Computed values

We ran LAK on r²SCAN geometries on an In atom (bonded to 5 O; 3.79 Å from the defect) at an O vacancy (charge 0; the missing O was bonded to 2 Ga and 1 Zn; nearest metals Zn at 1.5 Å, Ga at 1.5 Å, Ga at 2.6 Å, In at 3.3 Å and In at 3.8 Å) in low-density amorphous InGaZnO4 (5.24 g/cm³) (remark: such values missed their lab check, which had only other elements; a learned potential made the glass; includes a lasting rearrangement of the glass) and found that its quadrupole coupling C_Q of ¹¹⁵In is 241 MHz.